Simulation summary

Q: What does hybrid DFT (HSE06) give for a complex of Sb at a substitutional site and Au at a substitutional site in Si (remark: another spin is within 0.1 eV)?
A: The spin magnetic moment in the 0 charge state is 2 Bohr magnetons.

Task: estimate the r²SCAN+rVV10 with HSE06 band edges result for Li-site Ni in lithium indium selenide LiInSe2 (space group Pna2_1) (optimal growth conditions for forming the defect) (remark: further charges may be stable).
Answer: formation energy at the VBM for charge state +2 -0.70 eV, formation energy at the VBM for charge state +1 -0.82 eV, formation energy at the VBM for charge state 0 0.63 eV and formation energy at the VBM for charge state -1 3.25 eV

Q: What does hybrid DFT (HSE06) give for the (100) surface of CaSb2O4 (space group C2/m) (ending in Sb over SbO2, from the bulk band edges)?
A: The IP is 5.54 eV.

Task: estimate the r²SCAN with HSE06 band edges result for Si vacancy in Lu2Si2O7 (space group C2/m).
Answer: number of singly occupied orbitals in the +3 charge state 1, number of singly occupied orbitals in the +2 charge state 0.00, number of singly occupied orbitals in the +1 charge state 1, number of singly occupied orbitals in the 0 charge state 0.00, number of singly occupied orbitals in the -1 charge state 1 and number of singly occupied orbitals in the -2 charge state 0.00

Task: estimate the r²SCAN with HSE06 band edges result for interstitial B in Mg2B2O5 (space group P-1) (remark: further charges may be stable).
Answer: ZPL for capture of a valence-band hole (initial charge state -3) 6.26 eV, Franck–Condon relaxation energy on hole trapping by the -3 charge state 2.42 eV, luminescence band maximum for radiative capture of a hole by the defect with charge -3 3.84 eV and 300 K emission peak width (FWHM) for capture of a VBM hole by the -3 charge state 1.05 eV

Q: What does r²SCAN+rVV10 give for a (1 1 0)-oriented surface of silver iron tin selenide Ag2FeSnSe4 (space group Pmn2_1) (terminated by Sn over Se)?
A: The surface energy γ is 0.44 J m-2.

Q: What does r²SCAN with HSE06 band edges give for O-site N in SmI3O9 (space group P2_1/c) (4e site (0.36, 0.66, 0.05))?
A: The number of singly occupied orbitals in the +3 charge state is 0.00, the number of singly occupied orbitals in the +2 charge state is 1, the number of singly occupied orbitals in the +1 charge state is 0.00, the number of singly occupied orbitals in the 0 charge state is 1 and the number of singly occupied orbitals in the -1 charge state is 0.00.

Q: What does r²SCAN with HSE06 band edges give for a Ge vacancy in SnGe3O8 (space group Immm) (site multiplicity 2, Wyckoff letter b, coordinates 0, 0.5, 0.5) (remark: further charges may be stable)?
A: The emission FWHM at room temperature for electron capture in charge state -1 is 0.42 eV.

Task: estimate the hybrid DFT (HSE06) result for a complex of Ga-site Sn and a Ga-on-As antisite defect in gallium arsenide GaAs (remark: Ga_As–Sn_Ga(+1) can rearrange into a lower defect; another spin is within 0.1 eV).
Answer: spin magnetic moment in the +1 charge state 2 Bohr magnetons

Task: estimate the hybrid DFT (HSE06) result for a (1 0 0)-oriented surface of yttrium chromium sulfide YCrS3 (space group Pnma) (terminated by 2 S over Y, from the bulk band edges).
Answer: IP 6.39 eV

Task: estimate the hybrid DFT (HSE06) result for Sr2SiS4 (0 1 1) (space group P2_1/m) (terminated by SrS over S, from the bulk band edges).
Answer: CBM depth below vacuum 1.80 eV

Q: What does hybrid DFT (HSE06) give for CdCu2GeTe4 (1 1 0) (space group I-42m) (terminated by CdGeTe2 over Te, from the bulk band edges)?
A: The CBM depth below vacuum is 4.76 eV.